When an oxygen vacancy next to a nitrogen-for-oxygen substitution (V_{O}–N_{O}) in β-Ga2O3 [C2/m, monoclinic] (lowest-energy configuration for each charge state) is calculated with r2SCAN (remark: not checked against measurements), the lowest principal value of the defect elastic dipole, q = -1, Fermi energy at the valence-band maximum (expansion positive) is -6.5 eV, the intermediate principal component of the defect elastic dipole in charge state -1, Fermi energy at the valence-band maximum, positive for a defect that expands the host is 1.8 eV and the largest principal value of the elastic dipole tensor in charge state -1 with the Fermi level at the VBM (positive for lattice expansion) is 5.4 eV.
We ran HSE06 on interstitial Zr in HfO2 [Pca21] (in the lowest form on its migration path) (remark: depends on the cell's size; a rival form or path lies close; not checked against measurements) and found that its lowest principal value of the defect elastic dipole, q = +4, Fermi energy at the valence-band maximum (expansion positive) is 29.9 eV, its intermediate principal component of the defect elastic dipole in charge state +4, Fermi energy at the valence-band maximum, positive for a defect that expands the host is 39.5 eV and its largest principal value of the elastic dipole tensor in charge state +4 with the Fermi level at the VBM (positive for lattice expansion) is 57.3 eV.
When Cl on C's site next to interstitial H in 4H-SiC [P63mc] (in its lowest form at each charge) is calculated with HSE06 (remark: not checked against measurements), the lowest eigenvalue of the elastic dipole tensor in charge state 0 (positive for lattice expansion) is 20.0 eV, the second-largest principal component of the elastic dipole tensor for charge state 0 (positive if the defect expands the lattice) is 20.1 eV and the largest principal value of the elastic dipole tensor in charge state 0 (positive for lattice expansion) is 25.1 eV.
When a scandium-for-silicon substitution (Sc_{Si}) in beta-Si3N4 [P6_3/m, hexagonal] (lowest-energy configuration for each charge state) is calculated with r2SCAN (remark: the supercell may bias an open shell's anisotropy; not checked against measurements), the lowest eigenvalue of the elastic dipole tensor in charge state 0 (positive for lattice expansion) is 14.8 eV, the second-largest principal component of the elastic dipole tensor for charge state 0 (positive if the defect expands the lattice) is 19.5 eV and the largest principal value of the elastic dipole tensor in charge state 0 (positive for lattice expansion) is 23.5 eV.